When AlCu (body-centered orthorhombic) is measured, the band gap is 0 eV (metallic, no gap). When AlCu [P-6m2] is calculated with revPBE, the calculated bandgap energy is 0.00 eV. When MnFe2Co (110) [P4mm] (4.0 Å film) is calculated with MEAM (force field), the specific surface energy is 1.93 J/m². As measured, CaC2 (I4/mmm) has a formation enthalpy of -62.7 kJ/mol (298 K). We ran PBEsol+D3 on calcium carbide-I (remark: doubtful: it includes the strain energy of another functional's geometry) and found that its formation energy from the elements is 0.08 eV atom⁻¹. We ran PBEsol on a neutral vacancy on the Si sublattice in fluorite-type cobalt disilicide (24-atom cell) and found that its DOS near EF (about ±0.4 eV) is 0.454 states/eV per atom. We ran PBE on Cd2HgS2Se [P3m1] and found that its length of lattice vector a is 4.278 angstrom and its c is 10.47 angstrom. We ran rev-vdW-DF2 on GeSb2SeTe3 [R3m] (remark: doubtful: the gap is so narrow that the bands may be inverted) and found that its electron effective mass is 0.12 mₑ. When a Ge substitutional on Al in layered hexagonal aluminum nitride (1 in 16) is calculated with PBE+D3 (remark: doubtful: it includes the strain energy of another functional's geometry), the energy of substitution is 5.21 eV. When Hf2TiCN2 [P3m1] is calculated with r2SCAN, the calculated bandgap energy is 0.00 eV. When ordered Fe2Si0.5Ge0.5O4 [F-43m] is calculated with CHGNet 0.3.0 (machine-learned potential), the compression modulus is 129 GPa. When ordered ZnS0.5Te0.5 (11-20) [R3m] (6.2 Å film) is calculated with PBE+D3, the electron affinity χ is 3.23 eV. When Ta4InTe4Se4 (001) [F-43m] (16.8 Å film) is calculated with PBE, the specific surface energy is 0.17 J/m². We ran HSEsol on ordered Hf0.25Ti0.75O2 [I-42m] and found that its calculated bandgap energy is 3.96 eV. We ran PBEsol on BaNiS2 (100) [P4/nmm] (4.3 Å film) and found that its workfunction is 4.05 eV. When ordered Al1.5Ga0.5NAs [Fmm2] is calculated with PBEsol, the DOS near EF (about ±0.4 eV) is 0.163 states/eV per atom and the mixing enthalpy with respect to P-4m2 Ga2NAs and P-4m2 Al2NAs is -2.961 meV/atom. When a neutral vacancy on the Si sublattice (site 4 of 4) in MoSi4C5 [P3m1] (40-atom cell) is calculated with GFN1-xTB (tight binding), the DOS near EF (about ±0.4 eV) is 0.407 states/eV per atom. We ran r2SCAN on In2Al2N3P [Pmm2] and found that its DOS near EF (about ±0.4 eV) is 0.058 states/eV per atom. When ordered Hg0.5Zn0.5Se [R3m] is calculated with r2SCAN, the calculated bandgap energy is 0.22 eV. When ordered Cs2Sn0.5Ge0.5I3.5Cl2.5 [P1] is calculated with PBEsol, the V/N is 38.2 Å³ per atom. We ran HSE03 on In2GaAs2Sb (010) [Imm2] (13.1 Å film) and found that its calculated bandgap energy is 0.88 eV. Experimentally, bulk AlSb (F-43m) has a band gap of 1.63 eV (300 K, bulk). When wurtzite aluminum antimonide (11-20) (4.4 Å film) is calculated with r2SCAN, the calculated bandgap energy is 1.77 eV. In experiments on MgO (Fm-3m), the ionisation energy is 6.7 eV (MIES). We ran r2SCAN on the (110) surface of MgO [Fm-3m] (7.5 Å film) and found that its E_vac − E_VBM is 4.82 eV. Experiment gives CaB6 (Pm-3m) a work function of 2.86 eV (thermionic emitter). We ran PBEsol on the (110) surface of CaB6 [Pm-3m] (8.8 Å film) (remark: doubtful: the k-mesh, or the interpolation on it, may be too coarse) and found that its workfunction is 5.14 eV. We ran rev-vdW-DF2 on PbGe3SSe3 [Pm] and found that its V/N is 24.1 Å³ per atom. When B1 cadmium oxide is calculated with PBE+D3(BJ) (remark: doubtful), the DOS near EF (about ±0.4 eV) is 0.047 states/eV per atom. We ran PBEsol on YZrPt2 (010) [Amm2] (7.0 Å film) and found that its workfunction is 3.57 eV. When a neutral vacancy on the P sublattice in zinc-blende indium phosphide (32-atom cell, In-rich) is calculated with rVV10 (remark: doubtful: it includes the strain energy of another functional's geometry), the formation energy E_f is 1.71 eV. When the (11-20) surface of Ga2NAs [R3m] (5.4 Å film) is calculated with PBEsol, the specific surface energy is 0.53 J/m². When ThNi2 [Fd-3m] is calculated with r2SCAN, the DOS near EF (about ±0.4 eV) is 0.978 states/eV per atom. When the (100) surface of Hf4CN2 [I4/mmm] (11.2 Å film) is calculated with WC (remark: doubtful: it includes the strain energy of another functional's geometry), the specific surface energy is 1.91 J/m². We ran PBE+D3(BJ) on a neutral S-on-Se antisite in HfZrS2Se2 [P-3m1] (24-atom cell, from the pure elements) and found that its formation energy E_f is -0.55 eV. When the (100) surface of CaBe2Ge2 [P4/nmm] (4.0 Å film) is calculated with PBE, the mean distance to the closest neighbouring atom is 2.410 angstrom, the separation of the film's two opposite outermost atomic planes is 2.381 angstrom and the minimum distance between any two atoms is 2.240 angstrom. We ran PET-OMat-S+D3(BJ) (machine-learned potential) on a neutral interstitial Li atom in Hf2Zr2SnS10 [P-3m1] (45-atom cell, from the pure elements) and found that its formation energy E_f is -1.86 eV.